Computed values

1,3-dimethylimidazol-2-ylidene adsorbed on bare W(110), molecular adsorption, coverage 0.88 nm⁻² by vdW-DF2 -> min. d(C–W), adsorbate C to surface W 2.17 Å
Si [Fd-3m], Sb on Si's site at the extrinsic stacking fault on (111), charge +1 by PBEsol on rescaled r2SCAN geometries (VASP) (remark: not checked against measurements) -> segregation energy at the site closest to the fault plane (negative = bound) 0.001 eV, ΔE_seg (most favorable site near the fault, negative = segregation favored) -0.048 eV
M-phase (P21/c) Hf0.5Zr0.5O2 (011) film with 8 layers of metal ions and vacuum on both sides, hafnium and zirconium occupying alternate planes, 5 H2O added to each face of the 38 Å² cell by r2SCAN+rVV10 (remark: not checked against measurements) -> avg. bond length of surface O (CN = 3) 2.09 Å, average q_Bader of surface O bound to 3 cations -1.31 e, average M–OH bond length for surface OH coordinated to 1 cation 2.10 Å, mean QTAIM charge of surface OH with 1 nearest-neighbour cation -0.68 e, mean cation–OH bond distance for 2-fold coordinated OH at the surface 2.12 Å, Bader group charge averaged over surface OH species with 2-fold cation coordination -0.68 e
the gas-phase reaction HCOOH → COOH + H by a collision-limit estimate on ωB97M-V//PBE0-D3(BJ) with Lindemann falloff (remark: not checked against measurements) -> log10 of the upper-bound first-order rate constant (s⁻¹) at 300 °C under 100 Pa of N2 -23.6
cyclo[C(CH3)(SiI2)CHCHCHCH] adsorbed on Sc/Si-terminated ScSi(010) (axes c < a < b) by RPBE//rev-vdW-DF2 (remark: the same calculation in rev-vdW-DF2 missed its lab check; a pose with a barely broken bond is lower; some starts fell apart, so it may be short-lived) -> formation energy referenced to gas-phase CH4, SiH4, HI and H2 5.45 eV
polar o-ZrO2 co-doped on the cation sublattice with Gd (6.25%) and Nb (6.25%), σ = 0, Zr28Gd2Nb2O64 SQS (one configuration), homogeneous P reversal through P4_2/nmc by r2SCAN+rVV10 (remark: this method missed its lab check; real films switch at far lower fields) -> E_c (intrinsic, max. path slope, forward) 8.2 MV/cm, intrinsic coercive field for backward switching, from the steepest slope of the energy path 8.5 MV/cm
bare Mo(110) surface, full inhibitor layer of phenylphosphonic acid (bound by PhPO3H2 → PC6H6O3* + ½ H2), in-plane cell area 1.54 nm², areal density of 2.0 molecules/nm² by r2SCAN+rVV10 -> mean surface-adsorbate O-Mo bond length 2.24 Å, mean surface-adsorbate P-Mo bond length 3.06 Å, mean surface-adsorbate C-Mo bond length 2.45 Å, mean q_B of the largest adsorbed fragment of each molecule -1.95 e, change in the cell's dipole moment from the uninhibited surface (positive if its positive end points outward) 1.10 e Å
α-quartz SiO2 [P3221, no. 154], P_O center, μ_tot(q = +4) = 1 μB, μ_tot(q = +3) = 0 μB, q = +4 in a metastable atomic configuration by HISS (remark: it has rearranged away from the named sites; one charge is never the lowest (negative U); an unsure charge correction) -> generalized coordinate change ΔQ, charge states +4/+3 14.11 amu^½ Å, maximum atomic displacement between charge states +4 and +3 1.21 Å
unsupported slab model of β-Ga2O3(100) built from 6 cation layers of the C2/m crystal, surface cell repeated 2 by 1, nothing adsorbed, indexed using cell edges of 12.2, 3.0 and 5.8 Å by r2SCAN+rVV10 (remark: not checked against measurements) -> mean Bader charge of the cations in cation layer 1, counted inward from the surface and averaged over the two faces 1.92 e, mean Bader charge of the cations in cation layer 2, counted inward from the surface and averaged over the two faces 1.96 e, mean Bader charge of the cations in cation layer 3, counted inward from the surface and averaged over the two faces 1.96 e
Ti5O9 [P-1, no. 2] by optB88-vdW//rev-vdW-DF2 (remark: open d shells are described poorly without a U; a lower electronic state may exist; only collinear orders in a small cell were searched) -> total magnetization per formula unit 0.90 μ_B, maximum on-site magnetic moment 0.29 μ_B
aqueous [SnF5(H2O)]⁻, octahedral, singlet by B3LYP-D4/C-PCM with no outer waters -> O–H bond length of the H with the most positive partial charge 0.975 Å, ZPE correction 89.4 kJ mol⁻¹, tin coordination number (CN) 6
the gas-phase dissociative electron attachment e⁻ + InMe2(tBu) → InMe(tBu)⁻ + CH3 by PBE0-D3(BJ)//ωB97X-D3(BJ) (remark: not checked against measurements) -> thermochemical threshold at 0 K 1.26 eV